{"compound": "GaN(10-10), with one F on each top Ga and one H on each top N", "system": "band of the bend of NH bonded to three Ga (12 modes per cell), 1.0 nm² supercell", "method": "DFT (PBEsol)", "intensity-weighted band centre (harmonic) [cm^-1]": 960}
{"compound": "monoclinic hafnium dioxide", "system": "N in an interstitial position adjacent to H in an interstitial position, charge +2, C1 symmetry, local vibrational mode: the 2nd highest of 4, a bend or wag of H across its bond to N", "method": "RPBE at r2SCAN's lattice", "remark": "the structure may be metastable in r2SCAN", "harmonic frequency ω [cm^-1]": 1353}
{"compound": "H-terminated Si(100)-(2×1) (one H per dimer atom)", "system": "band of the antisymmetric C-H stretch of CH3 bonded to N (the lower in wavenumber of 2 such; 5 modes per cell) at the reacting site after the step Si-H* + Hf(NEtMe)4 → Si-Hf(NEtMe)3* + HNEtMe, 1.2 nm² supercell", "method": "r2SCAN+rVV10", "remark": "the product may have lower forms", "intensity-weighted band centre (harmonic) [cm^-1]": 2995, "ν_anh (Morse estimate) [cm^-1]": 2860, "harmonic frequency ω of the deuterated analog (D for H) [cm^-1]": 2217}
{"compound": "zircon-type hafnium orthosilicate", "system": "H in an interstitial position adjacent to a N-on-O substitution, charge +2, C1 symmetry, local vibrational mode: the highest of 4, mainly a stretch of N-H", "method": "PBEsol at r2SCAN's lattice", "harmonic frequency ω [cm^-1]": 3105}
{"compound": "bare Mo(110)", "system": "band of the antisymmetric Mo-N stretch of NH2 bonded to two Mo (one mode per cell) at the reacting site after the step NH3 → NH2* + H* (NH3 dissociates at a bond to H), 1.1 nm² cell", "method": "rev-vdW-DF2", "remark": "such values missed their lab check in r2SCAN+rVV10; the product may have lower forms", "harmonic frequency ω [cm^-1]": 336}
{"compound": "bixbyite indium sesquioxide", "system": "H in an interstitial position adjacent to a N-on-O substitution, charge 0, C1 symmetry, local vibrational mode: the 3rd highest of 4, a bend or wag of H across its bond to N", "method": "HSE06 at r2SCAN's lattice", "harmonic frequency ω [cm^-1]": 804}
{"compound": "α-cristobalite SiO2(101) with 4.9 single silanols per nm²", "system": "band of the antisymmetric Si-O stretch of O bonded to two Si (one mode per cell) at the reacting site after the step O-SiH2I* + H2O → O-SiH2(OH)* + HI (earlier: SiH2I2 binds at O-H and loses I as HI), 1.6 nm² cell", "method": "DFT (PBEsol)", "remark": "such values missed their lab check in r2SCAN+rVV10; the product may have lower forms", "harmonic frequency ω [cm^-1]": 1152}
{"compound": "beta-gallia", "system": "Cl-on-O substitution adjacent to a Be-on-Ga substitution, charge 0, at a 4-fold site of Ga and a 3-fold site of O, Cs symmetry, local vibrational mode: the 2nd highest of 2", "method": "r2SCAN meta-GGA", "remark": "its lab check passed, but had no case like this; may lie within the host's longitudinal optical band", "harmonic frequency ω [cm^-1]": 821}
{"compound": "β-silicon nitride", "system": "O in an interstitial position adjacent to a C-on-Si substitution, charge -2, C1 symmetry, local vibrational mode: the highest of 2 found about its light atoms, shared by the defect's O and C", "method": "PBEsol at r2SCAN's lattice", "remark": "further local modes may be missing", "harmonic frequency ω [cm^-1]": 1603}
{"compound": "OH-terminated α-Al₂O₃(0001) with 15.3 bridging OH nm⁻²", "system": "band of the bend of OH bonded to two Al (one mode per cell) at the reacting site after the step O-MoF5* + H2O → O-MoF4(OH)* + HF (earlier: MoF6 binds at O-H and loses F as HF), 1.4 nm² supercell", "method": "DFT (PBEsol)", "remark": "such values missed their lab check in r2SCAN+rVV10; the product may have lower forms; less sure, as it couples to atoms that were held", "harmonic frequency ω [cm^-1]": 941}
{"compound": "4H-silicon carbide", "system": "O in an interstitial position adjacent to a B-on-C substitution, 4H polytype, charge +1, Cs symmetry, local vibrational mode: the 3rd highest of 4, mainly a stretch of Si-O, in a phonon gap", "method": "HSE06 at r2SCAN's lattice", "remark": "its lab check passed, but had no case like this", "harmonic frequency ω [cm^-1]": 683}
{"compound": "bare Co(0001)", "system": "band of the rock of CH2 bonded to C and S (mixed with the rock of CH3 bonded to C; one mode per cell) at the reacting site after the step EtSH → SEt* + H* (EtSH dissociates at a bond to H), 0.8 nm² cell", "method": "rev-vdW-DF2", "remark": "such values missed their lab check in r2SCAN+rVV10; the product may have lower forms", "harmonic frequency ω [cm^-1]": 739}